SnGe7Si4 [P1], +1.6% biaxial strain in the (001) plane, other dimensions held by MACE-MPA-0 (machine-learned potential) -> lowest optical phonon at the zone centre (negative if imaginary) 72.11 cm⁻¹
Mg₂ScPd₂ [C2/m], uniaxial [001] strain of +1.6%, laterally clamped by PBEsol -> lowest optical phonon at the zone centre (negative if imaginary) 81.30 cm⁻¹
K2ThCu2S4 [C2/m], at 3 GPa by r²SCAN -> lowest optical phonon at the zone centre (negative if imaginary) 80.03 cm⁻¹
HfNb2VC4 [I4/mmm] by PBEsol -> lowest optical phonon at the zone centre (negative if imaginary) 152.7 cm⁻¹
CoSF [P3m1] by rVV10 -> lowest optical phonon at the zone centre (negative if imaginary) 212.8 cm⁻¹
Ca₂La₄Hf₂ON [I4/mmm] by PBEsol -> lowest optical phonon at the zone centre (negative if imaginary) 18.14 cm⁻¹
ordered Hf₀.₅Zr₀.₅NbSi [I4mm] by PBEsol -> lowest optical phonon at the zone centre (negative if imaginary) 113.9 cm⁻¹
KTlPb2Cl6 [R3] by HSE06 -> lowest optical phonon at the zone centre (negative if imaginary) 37.02 cm⁻¹
Mg2C3 [C2/m], +3.6% uniaxial strain along [001] by r²SCAN -> lowest optical phonon at the zone centre (negative if imaginary) 231.3 cm⁻¹
KLaO₂ [R3m] by r²SCAN -> lowest optical phonon at the zone centre (negative if imaginary) 69.04 cm⁻¹
Sr4GeS5 [I4], at 4 GPa by HSE06 -> lowest optical phonon at the zone centre (negative if imaginary) 46.63 cm⁻¹
Zr₆AlN [R3̄] by MACE-MPA-0 (machine-learned potential) -> lowest optical phonon at the zone centre (negative if imaginary) 64.18 cm⁻¹